α-cristobalite SiO₂(101) slab bearing 4.9 single silanols (≡Si-OH) per square nanometer of surface, band of the O-H stretch of weakly hydrogen-bonded OH bonded to Si (the lower in wavenumber of 2 such; one mode per cell) at the reacting site before the step O-H* + RuCp2 → O-Ru(C5H5)* + CpH, 1.6 nm² cell by r2SCAN+rVV10 (remark: such values missed their lab check in r2SCAN+rVV10; rough for a hydrogen-bonded group) → anharmonic frequency (Morse estimate) 3500 cm-1
hydroxylated monoclinic HfO2(-111), with 2.3 terminal OH and 2.3 bridging OH per nm², band of the O-H stretch of hydrogen-bonded OH bonded to two Hf (the lower in wavenumber of 2 such; one mode per cell) at the reacting site after the step O-H* + O-Hf(OH)3* → (O)2Hf(OH)2* + H2O (earlier: HfCl4 binds at O-H and loses Cl as HCl, then H2O replaces the grafted group's Cl with OH, releasing HCl (three times)), 1.3 nm² cell by r2SCAN+rVV10 (remark: such values missed their lab check in r2SCAN+rVV10; the product may have lower forms; rough for a hydrogen-bonded group) → anharmonic frequency (Morse estimate) 2822 cm-1
amorphous Si3N4 with 4.3 NH2 and 4.3 NH per nm², band of the antisymmetric N-H stretch of hydrogen-bonded NH2 bonded to Si (one mode per cell) at the reacting site after the step N-H* + HfCl4 → N-HfCl3* + HCl, 1.2 nm² cell by r2SCAN+rVV10 (remark: such values missed their lab check in r2SCAN+rVV10; one small patch, and a learned potential made the glass; the product may have lower forms; rough for a hydrogen-bonded group) → anharmonic frequency (Morse estimate) 3458 cm-1
hydroxylated α-Al₂O₃(0001) (15.3 bridging OH/nm²), band of the O-H stretch of hydrogen-bonded OH bonded to two Al (the lower in wavenumber of 2 such; one mode per cell) at the reacting site after the step O-H* + O-HfCl3* → (O)2HfCl2* + HCl (earlier: HfCl4 binds at O-H and loses Cl as HCl), 1.4 nm² cell by r2SCAN+rVV10 (remark: such values missed their lab check in r2SCAN+rVV10; the product may have lower forms; rough for a hydrogen-bonded group) → anharmonic frequency (Morse estimate) 3387 cm-1